Computed values

ordered Mg0.5Zn1.5Y [P-3m1, no. 164], substitutional La on the Y site (site 3 of 3), 1 in 12; r2SCAN; cell parameter a 4.891 Å; cell parameter along the c axis 12.15 Å; average nearest-neighbor distance at the 14-coordinate dopant site 3.279 Å; atomic volume change ΔΩ/Ω0 1.078 %
MnSe [I-4m2], Fe substituting for Mn, 1 in 16; r2SCAN; cell parameter a 4.152 Å; cell parameter along the c axis 5.748 Å; average nearest-neighbor distance at the 4-coordinate dopant site 2.466 Å; atomic volume change ΔΩ/Ω0 -0.633 %
CoRu5MoW [Amm2, no. 38], substitutional Ga on the Co site, 1 in 4; r2SCAN; cell parameter a 4.308 Å; cell parameter along the b axis 5.441 Å; cell parameter along the c axis 9.362 Å; average nearest-neighbor distance at the 12-coordinate dopant site 2.720 Å; atomic volume change ΔΩ/Ω0 0.876 %
Zn3HgSTe3 [P3m1, no. 156]; r2SCAN; cell parameter a 4.270 Å; cell parameter along the c axis 14.12 Å; crystallographic density Dx 6.046 g/cc; mean distance to the closest neighbouring atom 2.563 Å; shortest interatomic distance 2.333 Å
Ba2NdCu2NbO8 [P4/mmm]; PBEsol; cell parameter a 3.934 Å; cell parameter along the c axis 11.78 Å
Sc3CAs [Cmcm]; r2SCAN; cell parameter a 3.566 Å; cell parameter along the b axis 11.22 Å; cell parameter along the c axis 8.657 Å
Zn5CdSSe5 [P3m1, no. 156]; r2SCAN; cell parameter a 4.022 Å; cell parameter along the c axis 19.86 Å
T′-CuLa2O4, substitutional Br on the O site (6-fold site), 1 in 20; r2SCAN; cell parameter a 4.068 Å; cell parameter along the c axis 12.73 Å; average nearest-neighbor distance at the 2-coordinate dopant site 2.338 Å; atomic volume change ΔΩ/Ω0 4.754 %
B3Si [Imma, no. 74], substitutional Bi on the Si site (site 1 of 2), 1 in 16; r2SCAN; cell parameter a 8.446 Å; cell parameter along the b axis 12.65 Å; cell parameter along the c axis 6.234 Å; average nearest-neighbor distance at the 2-coordinate dopant site 2.207 Å; atomic volume change ΔΩ/Ω0 2.233 %
LuRa2SbO6 [Fm-3m, no. 225], substitutional Ac on the Ra site, 1 in 8; r2SCAN; cell parameter a 8.475 Å; average nearest-neighbor distance at the 12-coordinate dopant site 2.893 Å; atomic volume change ΔΩ/Ω0 0.666 %
ordered Ba0.75Sr0.25Mg2 [P3m1, no. 156], substitutional Ca on the Ba site (next to 3 Ba, 12 Mg and 1 Sr), 1 in 9; r2SCAN; cell parameter a 6.575 Å; cell parameter along the c axis 10.52 Å; average nearest-neighbor distance at the 16-coordinate dopant site 3.827 Å; atomic volume change ΔΩ/Ω0 -1.450 %
C54 TiSi2, substitutional Lu on the Ti site, 1 in 12; r2SCAN; cell parameter a 4.813 Å; cell parameter along the b axis 8.280 Å; cell parameter along the c axis 8.596 Å; average nearest-neighbor distance at the 10-coordinate dopant site 2.763 Å; atomic volume change ΔΩ/Ω0 2.255 %
Ni2Sr2As2N [C2/m, no. 12], substitutional Ge on the As site, 1 in 8; r2SCAN; cell parameter a 11.63 Å; cell parameter along the b axis 3.973 Å; cell parameter along the c axis 7.062 Å; average nearest-neighbor distance at the 3-coordinate dopant site 2.354 Å; atomic volume change ΔΩ/Ω0 0.126 %
Cd6SSe2Te3 [Cm, no. 8], substitutional Hg on the Cd site (site 5 of 6), 1 in 18; r2SCAN; cell parameter a 16.51 Å; cell parameter along the b axis 4.466 Å; cell parameter along the c axis 10.60 Å; average nearest-neighbor distance at the 4-coordinate dopant site 2.687 Å; atomic volume change ΔΩ/Ω0 0.181 %
TiFeCo4 [F-43m], Au substituting for Co, 1 in 16; PBEsol (remark: doubtful); cell parameter a 6.577 Å; average nearest-neighbor distance at the 6-coordinate dopant site 2.442 Å; atomic volume change ΔΩ/Ω0 3.148 %
Ag5Al3 [I4mm], Li substituting for Ag (site 2 of 4), 5% Li; r2SCAN; cell parameter a 4.068 Å; cell parameter along the c axis 15.95 Å; average nearest-neighbor distance at the 12-coordinate dopant site 2.814 Å; atomic volume change ΔΩ/Ω0 -0.372 %